Computed values

compound & symmetry & functional & result \\
\hline
Rb2PuCl6 & Cmc21 & r2SCAN+U & net magnetization 0.44 μ_B/atom \\
Ba$_3$MnPu$_2$O$_9$ & P$\bar{3}$m1, trigonal & r2SCAN+U & theoretical energy gap 0.73 eV \\